DFT results

r2SCAN+rVV10 gives K3Ce2AcS6 (C2/m) a total magnetic moment per atom of 0.00 Bohr magnetons per atom.
hybrid DFT (HSE06) predicts that Cu1 Pu1 Rb1 Te3 (Cmcm) (remark: HSE06 closes the semilocal gap, though in our runs on magnetic salts it nearly always widened so narrow a gap, so its electrons may have settled in another state) has a computed energy band gap of 0.00 eV.
r2SCAN+rVV10 gives S1 Se2 Ta1 (Cmcm) a N_5d(EF) of Ta in states/(eV·Ta atom) of 0.30, a N_4p(EF) of Se in states/(eV·Se atom) of 0.36 and a N_3p(EF) of S in states/(eV·S atom) of 0.41.
DFT (r2SCAN) predicts that SrRhIrP2 (P3221) has a modulus of rigidity (G) of 57.3 GPa, a Young's modulus of 151 GPa, a Poisson's coefficient ν of 0.32, a density ρ of 7.99 g/cm3, a B of 136 GPa and an elastic anisotropy (universal index) of 0.37.
r2SCAN+rVV10 shifted to the HSE06 gap predicts that C12H16MoO7P (P-1) has a principal refractive index at 589 nm (axis inclined 28° to c) of 1.86, a real part of the refractive index at 589 nm with the electric field 34° off the a axis of 1.95 and a refractive index for 589 nm light polarised at an angle of 31° to the b-axis of 2.01.
r2SCAN+rVV10 predicts that La5GaBi2 (Pbam) (remark: metallic, and in good metals electrons carry most of the heat) has a Pugh ratio (K/G) of 1.93, a longitudinal sound velocity vL of 3.22 km s⁻¹, a transverse acoustic velocity of 1.78 km s⁻¹, an average speed of sound of 1.99 km s⁻¹, a Debye temp. of 184 K and a κph,min of 0.36 W/m-K.
DFT (r2SCAN) gives Au1 Ir1 Pt2 (R-3m) a n(Ir 5d) per atom summed over filled states of 7.8, an occupied Ir 5d band center relative to the Fermi level of -3.51 eV, a n(Pt 5d) per atom summed over filled states of 8.9, an occupied Pt 5d band center relative to the Fermi level of -3.50 eV, a n(Au 5d) per atom summed over filled states of 9.7 and an occupied Au 5d band center relative to the Fermi level of -4.39 eV.
DFT (r2SCAN) predicts that In1 N2 Sn1 Y4 (P-6m2) has a n(Sn 5s) per atom summed over filled states of 1.5, an occupied Sn 5s band center relative to the Fermi level of -7.23 eV, a n(Sn 5p) per atom summed over filled states of 2.8, an occupied Sn 5p band center relative to the Fermi level of -2.24 eV, a n(N 2p) per atom summed over filled states of 4.1 and an occupied N 2p band center relative to the Fermi level of -3.69 eV.